Simulation summary

Formula & Symmetry & Case & Functional & Remark & Result \\
\hline
Rh & Fm-3m & Sn on Rh's site at the coherent twin boundary on (111) & PBEsol on r2SCAN geometries & not checked against measurements & segregation energy (on the site nearest the fault plane, negative if bound) -0.049 eV; segregation energy (on the lowest site near the fault, negative if bound) -0.049 eV \\
cubic aluminum arsenide & F-43m & In on Al's site at the antiphase boundary on (110), after shear displacement parallel to the boundary plane, starting from the ideal structure, defect charge q = 0 & PBEsol on r2SCAN geometries & not checked against measurements; the reference site may not be converged & segregation energy (on the site nearest the fault plane, negative if bound) -0.266 eV \\
cubic gallium antimonide & F-43m & interstitial He at the antiphase boundary on (110), q = 0 & r2SCAN (VASP) & not checked against measurements & segregation energy (on the lowest site in the fault, negative if bound) 0.037 eV; segregation energy (on the lowest site near the fault, negative if bound) -0.003 eV \\
O in place of one Ta atom 0.6 Å below the N-terminated ε-TaN(10-11) surface & - & O relaxes off the site & r2SCAN+rVV10 on rescaled rev-vdW-DF2 geometries & the same calculation in rev-vdW-DF2 missed its lab check on pure metals; metastable, as the impurity lies over 1 eV lower away from the site; reference state: metastable, as a structure with a displaced host atom lies over 1 eV lower & segregation energy (from the like site 3.7 Å deep, negative if this site is favored) -2.64 eV \\
cubic copper & Fm-3m & Sb on Cu's site at the top of the slip by 1/6[11-2] on (111) & RPBE on r2SCAN geometries & not checked against measurements & segregation energy (on the site nearest the fault plane, negative if bound) -0.143 eV \\
Mg_Ti defect 2.2 Å below the Ti(0001) surface & - & - & r2SCAN+rVV10 on rescaled rev-vdW-DF2 geometries & the same calculation in rev-vdW-DF2 missed its lab check on pure metals; magnetic, but relaxed without spin; reference state: magnetic, but relaxed without spin & segregation energy (from the like site 4.5 Å deep, negative if this site is favored) 0.27 eV \\
hexagonal ruthenium & P6_3/mmc & Pt on Ru's site at the I2 stacking fault on (0001) & r²SCAN & not checked against measurements & segregation energy (on the site nearest the fault plane, negative if bound) -0.359 eV \\
cubic silicon carbide & F-43m & Zr on Si's site at the intrinsic stacking fault on (111), q = 0 & PBEsol on rescaled r2SCAN geometries (VASP) & not checked against measurements & segregation energy (on the site nearest the fault plane, negative if bound) -0.164 eV; segregation energy (on the lowest site near the fault, negative if bound) -0.182 eV \\
cubic titanium nitride & Fm-3m & Al on Ti's site at the top of the slip by 1/2[1-10] on (110) & r²SCAN & not checked against measurements & segregation energy (on the site nearest the fault plane, negative if bound) -0.017 eV; segregation energy (on the lowest site near the fault, negative if bound) -0.077 eV \\
cubic indium phosphide & F-43m & N on P's site at the intrinsic stacking fault on (111), q = 0 & r2SCAN (VASP) & not checked against measurements & segregation energy (on the site nearest the fault plane, negative if bound) 0.001 eV; segregation energy (on the lowest site near the fault, negative if bound) -0.006 eV; change in the fault energy per 1% of sites (of the P sites, estimated for a dilute random solution) -0.5 mJ/m² \\
cubic platinum & Fm-3m & Pb on Pt's site at the top of the slip by 1/6[11-2] on (111) & r²SCAN & not checked against measurements & segregation energy (on the site nearest the fault plane, negative if bound) -0.262 eV; change in the fault energy per 1% of sites (estimated for a dilute random solution) -11.5 mJ/m² \\
cubic aluminum & Fm-3m & Au on Al's site at the coherent twin boundary on (111) & r2SCAN (VASP) & not checked against measurements & segregation energy (on the site nearest the fault plane, negative if bound) -0.025 eV \\
C substituting for one Si atom at a depth of 3.0 Å in Co/Si-terminated CoSi(100) & - & C moves off-site on relaxation & r2SCAN+rVV10 on rescaled rev-vdW-DF2 geometries & the same calculation in rev-vdW-DF2 missed its lab check on pure metals; the slab may have a lower magnetic state & segregation energy (from the like site 4.4 Å deep, negative if this site is favored) -0.11 eV \\
cubic scandium trialuminide & Pm-3m & Nb on Sc's site at the antiphase boundary on (111), fault vector 1/2[1-10] & r2SCAN (VASP) & not checked against measurements; the reference site may not be converged & segregation energy (on the site nearest the fault plane, negative if bound) -0.419 eV; change in the fault energy per 1% of sites (of the Sc sites, estimated for a dilute random solution) -5.0 mJ/m² \\
cubic tantalum & Im-3m & Ni on Ta's site at the coherent twin boundary on (112), after in-plane rigid-body translation from the ideal configuration & RPBE on r2SCAN geometries & not checked against measurements & segregation energy (on the site nearest the fault plane, negative if bound) 0.005 eV \\
hexagonal cadmium sulfide & P6_3mc & Ag on Cd's site at the I2 stacking fault on (0001), q = -1 & PBEsol on r2SCAN geometries & not checked against measurements & segregation energy (on the site nearest the fault plane, negative if bound, from the side of the polar fault on which the guest's energy is lower) 0.021 eV; segregation energy (on the lowest site near the fault, negative if bound, from the side of the polar fault on which the guest's energy is lower) -0.001 eV \\
BN & F-43m & interstitial Cu at the coherent twin boundary on (111), a rotation twin, charge +1 & r²SCAN & not checked against measurements & segregation energy (on the lowest site in the fault, negative if bound, from the side of the polar fault on which the guest's energy is lower) -0.622 eV \\
cubic indium antimonide & F-43m & Ti on In's site at the intrinsic stacking fault on (111), q = +1 & HSE06 on r2SCAN geometries (VASP) & not checked against measurements; uncertain by about 0.005 eV from the potential step across the fault & segregation energy (on the site nearest the fault plane, negative if bound, from the side of the polar fault on which the guest's energy is lower) -0.068 eV \\
ZnO & P63mc & Li on Zn's site at the prismatic stacking fault on (11-20), with a shift of 1/2[1-101], charge -1 & r²SCAN & not checked against measurements & segregation energy (on the site nearest the fault plane, negative if bound) -0.039 eV \\
Si-terminated IrSi(011) surface with one Si atom at 1.5 Å depth replaced by Sb & - & axis convention b < a < c & RPBE on rescaled rev-vdW-DF2 geometries & the same calculation in rev-vdW-DF2 missed its lab check on pure metals; metastable, as the impurity lies lower away from the site; reference state: a whole plane shifted sideways, so it may depend on the slab's size & segregation energy (from the like site 4.5 Å deep, negative if this site is favored) 0.17 eV \\
cubic boron arsenide & F-43m & S on As's site at the coherent twin boundary on (111), ortho-twin, in the +1 charge state & PBEsol on rescaled r2SCAN geometries (VASP) & not checked against measurements; uncertain by about 0.005 eV from the potential step across the fault & segregation energy (on the site nearest the fault plane, negative if bound, from the side of the polar fault on which the guest's energy is lower) 0.054 eV; segregation energy (on the lowest site near the fault, negative if bound, from the side of the polar fault on which the guest's energy is lower) -0.003 eV \\
orthorhombic titanium disilicide & Fddd & Ga on Ti's site at the stacking fault on (001), 1/4[110] translation, with b the shortest axis and c the longest & PBEsol on r2SCAN geometries & not checked against measurements & segregation energy (on the site nearest the fault plane, negative if bound) -0.285 eV \\
AlN & P63mc & interstitial He at the inversion domain boundary of the type IDB* on (10-10), charge 0 & HSE06 on r2SCAN geometries & not checked against measurements & segregation energy (on the lowest site in the fault, negative if bound) -0.302 eV \\
one germanium atom incorporated on the zirconium sublattice of ZrSi2 at 4.3 Å below the silicon-terminated (021) face & - & axes c < a < b & BEEF-vdW on rescaled rev-vdW-DF2 geometries & the same calculation in rev-vdW-DF2 missed its lab check on pure metals; reference state: metastable, as a structure with a displaced host atom lies lower & segregation energy (from the like site 4.6 Å deep, negative if this site is favored) 0.10 eV \\
Ge & P63/mmc & P on Ge's site at the I3 (T2) stacking fault on (0001), charge +1 & PBEsol on rescaled r2SCAN geometries (VASP) & not checked against measurements & segregation energy (on the site nearest the fault plane, negative if bound) 0.005 eV; segregation energy (on the lowest site near the fault, negative if bound) 0.006 eV \\
cubic tungsten & Im-3m & Cd on W's site at the coherent twin boundary on (112) & PBEsol on r2SCAN geometries & not checked against measurements & segregation energy (on the site nearest the fault plane, negative if bound) -0.139 eV; segregation energy (on the lowest site near the fault, negative if bound) -0.394 eV \\
NiAl & Pm-3m & Mn on Ni's site at the antiphase boundary on (112), with a shift of 1/2[11-1] & RPBE on r2SCAN geometries & not checked against measurements & segregation energy (on the site nearest the fault plane, negative if bound) -0.426 eV \\
cubic zinc selenide & F-43m & Na on Zn's site at the coherent twin boundary on (111), ortho-twin, in the -1 charge state & r²SCAN & not checked against measurements & segregation energy (on the site nearest the fault plane, negative if bound, from the side of the polar fault on which the guest's energy is lower) -0.022 eV \\
cubic ruthenium aluminide & Pm-3m & Sc on Ru's site at the antiphase boundary on (110), 1/2[1-11] shift, after a sideways translation away from the ideal geometry & PBEsol on r2SCAN geometries & not checked against measurements & segregation energy (on the site nearest the fault plane, negative if bound) 0.055 eV; segregation energy (on the lowest site near the fault, negative if bound) -0.034 eV \\
InAs & F-43m & Be on In's site at the coherent twin boundary on (111), a rotation twin, charge -1 & r²SCAN & not checked against measurements & segregation energy (on the site nearest the fault plane, negative if bound, from the side of the polar fault on which the guest's energy is lower) 0.038 eV; segregation energy (on the lowest site near the fault, negative if bound, from the side of the polar fault on which the guest's energy is lower) 0.001 eV \\
cubic gallium arsenide & F-43m & Sn on Ga's site at the extrinsic stacking fault on (111), q = +1 & r2SCAN (VASP) & not checked against measurements; uncertain by about 0.005 eV from the potential step across the fault & segregation energy (on the site nearest the fault plane, negative if bound, from the side of the polar fault on which the guest's energy is lower) -0.012 eV; segregation energy (on the lowest site near the fault, negative if bound, from the side of the polar fault on which the guest's energy is lower) -0.029 eV \\
GaN & F-43m & Si on Ga's site at the intrinsic stacking fault on (111), charge +1 & PBEsol on r2SCAN geometries & not checked against measurements & segregation energy (on the site nearest the fault plane, negative if bound, from the side of the polar fault on which the guest's energy is lower) 0.094 eV; segregation energy (on the lowest site near the fault, negative if bound, from the side of the polar fault on which the guest's energy is lower) 0.009 eV \\